Calculated properties

1. gallium niobium telluride GaNbTe4 in #10: rSCAN theoretical band gap 0.00 eV
2. lanthanum scandium aluminum oxide LaScAl2O6 in #121: TPSS (remark: doubtful: it includes the strain energy of another functional's geometry) energy of formation -3.30 eV/atom
3. intermetallic InCuAu2Sn2 in #71: r2SCAN (remark: doubtful: it relaxed to a cell whose proportions differ from the given one's by over 8%) theoretical band gap 0.00 eV
4. titanium tin oxide TiSnO4 in #65: PBEsol density 5.651 g/cm³, mean distance to the nearest neighbour 1.980 Å, lattice constant a 6.633 Å, lattice constant b 6.653 Å, lattice constant c 3.071 Å, mean distance from the Ti site to its 6 nearest neighbours 1.969 Å